Computed values

* PdPtAu2 in R3m, no. 160: r2SCAN optical reflectivity R at 450 nm 59 %, optical reflectivity R at 550 nm 64 %, optical reflectivity R at 633 nm 66 %, optical reflectivity R at 650 nm 66 %
* Pd6AuZn in P4/mmm, no. 123: r2SCAN optical reflectivity R at 450 nm 61 %, optical reflectivity R at 550 nm 63 %, optical reflectivity R at 633 nm 65 %, optical reflectivity R at 650 nm 66 %
* LaNi2Al2 in P4/nmm, no. 129: r2SCAN optical reflectivity R at 450 nm 51 %, optical reflectivity R at 550 nm 56 %, optical reflectivity R at 633 nm 61 %, optical reflectivity R at 650 nm 60 %
* V6SnP in Pm-3, no. 200: r2SCAN optical reflectivity R at 450 nm 56 %, optical reflectivity R at 550 nm 58 %, optical reflectivity R at 633 nm 63 %, optical reflectivity R at 650 nm 63 %
* Sc6Ge2PS3 in C2/m, no. 12: r2SCAN optical reflectivity R at 450 nm 36 %, optical reflectivity R at 550 nm 40 %, optical reflectivity R at 633 nm 42 %, optical reflectivity R at 650 nm 42 %
* Ba4Au3In in Pmm2: r2SCAN optical reflectivity R at 450 nm 32 %, optical reflectivity R at 550 nm 45 %, optical reflectivity R at 633 nm 54 %, optical reflectivity R at 650 nm 55 %
* CaYZn3 in Cmcm, no. 63: r2SCAN optical reflectivity R at 450 nm 52 %, optical reflectivity R at 550 nm 67 %, optical reflectivity R at 633 nm 72 %, optical reflectivity R at 650 nm 72 %
* BaSrAuIn in Amm2, no. 38: r2SCAN optical reflectivity R at 450 nm 39 %, optical reflectivity R at 550 nm 47 %, optical reflectivity R at 633 nm 55 %, optical reflectivity R at 650 nm 57 %
* Ca3YIn4 in P4/mmm, no. 123: r2SCAN optical reflectivity R at 450 nm 60 %, optical reflectivity R at 550 nm 63 %, optical reflectivity R at 633 nm 59 %, optical reflectivity R at 650 nm 59 %
* Cu3Ag in Cmmm: r2SCAN optical reflectivity R at 450 nm 56 %, optical reflectivity R at 550 nm 67 %, optical reflectivity R at 633 nm 75 %, optical reflectivity R at 650 nm 79 %
* Zr7Ni3 in P63mc, no. 186: r2SCAN optical reflectivity R at 450 nm 54 %, optical reflectivity R at 550 nm 55 %, optical reflectivity R at 633 nm 58 %, optical reflectivity R at 650 nm 59 %
* Ni2CoGe in P4/mmm, no. 123: r2SCAN optical reflectivity R at 450 nm 60 %, optical reflectivity R at 550 nm 65 %, optical reflectivity R at 633 nm 67 %, optical reflectivity R at 650 nm 67 %
* Ti2RhSi2 in P4/mbm, no. 127: r2SCAN optical reflectivity R at 450 nm 53 %, optical reflectivity R at 550 nm 52 %, optical reflectivity R at 633 nm 51 %, optical reflectivity R at 650 nm 51 %
* Sc2RuIn3 in P63/mmc, no. 194: r2SCAN optical reflectivity R at 450 nm 52 %, optical reflectivity R at 550 nm 53 %, optical reflectivity R at 633 nm 55 %, optical reflectivity R at 650 nm 55 %
* MgAu2Sn in Cmcm: r2SCAN optical reflectivity R at 450 nm 78 %, optical reflectivity R at 550 nm 82 %, optical reflectivity R at 633 nm 82 %, optical reflectivity R at 650 nm 82 %
* Cu2FeO4 in I41/amd: r2SCAN+U optical reflectivity R at 450 nm 25 %, optical reflectivity R at 550 nm 24 %, optical reflectivity R at 633 nm 21 %, optical reflectivity R at 650 nm 21 %